{"compound": "a-HfO2 with an OH site density of 6.7 sites/nm²", "system": "inhibitor layer of trimethylamine (bound by NMe3 → NMe3*), A = 1.19 nm² per cell", "method": "HSE06-D3(BJ)//r2SCAN+rVV10", "remark": "r2SCAN+rVV10 missed its lab check on layers' densities and losses; one more molecule would fit; one patch of a glass that a learned potential made; this layer may not form", "stepwise reaction energy per added molecule for a coverage increase from 0.8 to 1.7 molecules/nm² [eV]": -0.70, "stepwise reaction energy per added molecule for a coverage increase from 1.7 to 2.5 molecules/nm² [eV]": -0.62}
{"compound": "InGaZnO4 (amorphous, 6.9 surface OH per nm²)", "system": "surface O atom (bonded to Ga and In; accepting an H bond from N; 1.2 Å below the adsorbate-free surface's top heavy atom) beside reacted ZrCp(NMe2)3 (turned into C11H24N3Zr (with H from the slab, on Ga and O)), coverage 0.86 × 10¹⁴ cm⁻²", "method": "r2SCAN ΔSCF on r2SCAN+rVV10 geometries", "remark": "its lab check passed, but had no case like this; one small patch, and a learned potential made the glass; the surface is metastable, as it has a lower form; other products may be lower", "O 1s XPS binding energy referred to the vacuum level of the surface before adsorption and calibrated to a single measured peak [eV]": 534.50, "O 1s core-level shift with respect to the substrate line [eV]": -0.05, "initial-state O 1s chemical shift referenced to the substrate signal [eV]": -0.29, "O 1s XPS shift due to final-state effects, measured from the substrate's own peak [eV]": 0.24}
{"compound": "the reaction acac* → CH3C(O)CC(CH3)O* + H* on Al/Rh-terminated RhAl(110)", "system": "acac: acetylacetonate", "method": "RPBE//rev-vdW-DF2", "barrier height from the adsorbed reactant to the transition state [eV]": 0.05}
{"compound": "Mo(CO)6 adsorbed on silanol-terminated α-quartz SiO2(0001), 9.7 geminal Si–OH nm⁻²", "system": "0.70 intact molecules per nm²", "method": "r2SCAN+rVV10", "substrate deformation energy E_def,sub [eV]": 0.02, "adsorbate contribution to the deformation energy [eV]": 0.00, "adsorbate-surface interaction energy relative to the deformed fragments [eV]": -0.62, "ΔEc,nl on adsorption (nonlocal dispersion term) [eV]": -0.37}
{"compound": "pair of neutral In and Os atoms in vacuum", "system": "lowest electronic state found, positive when Os carries the partial positive charge", "method": "scalar-relativistic r2SCAN", "dipole moment μ at an interatomic distance of 0.9 Å [D]": 2.50, "dipole moment μ at an interatomic distance of 1 Å [D]": 3.07, "dipole moment μ at an interatomic distance of 1.1 Å [D]": 2.83, "dipole moment μ at an interatomic distance of 1.2 Å [D]": 2.18, "dipole moment μ at an interatomic distance of 1.3 Å [D]": 1.61, "dipole moment μ at an interatomic distance of 1.4 Å [D]": 1.12}
{"compound": "RP-phase Sr3Zr2O7", "system": "(001) film at +2% biaxial strain, space group Cmc21, the ideal Ruddlesden-Popper cell's axes a ≤ b, single domain at 0 K and fixed strain", "method": "r2SCAN+rVV10 with PBEsol's Born charges and ε∞", "remark": "not checked against measurements; the cell is polar, so this may be a frozen ferroelectric's response", "lowest principal static dielectric constant": 17.1, "principal static dielectric constant ε2 (ε1 ≤ ε2 ≤ ε3)": 30.5, "static relative permittivity εr (maximum principal value)": 50.9}
{"compound": "zinc-blende indium phosphide", "system": "N(P), neutral defects, 1 × 10²⁰ cm⁻³, 300 K, RTA", "method": "r2SCAN + T-matrix and Boltzmann transport", "remark": "this method missed its lab check", "upper cutoff frequency for 50% of the cumulative phonon thermal conductivity [THz]": 1.3, "mean free path below which phonons carry 50% of the heat [nm]": 590}
{"compound": "NH2 adsorbed on ethylbenzene-precovered Mo(110) (1.7 PhEt/nm²)", "system": "1.75 nm² cell, PhEt: ethylbenzene", "method": "rev-vdW-DF2", "remark": "this method missed its lab check on clean surfaces; the search may have missed a lower arrangement of the layer", "ΔEf [NH3(g)/H2(g) reference] [eV]": -1.11}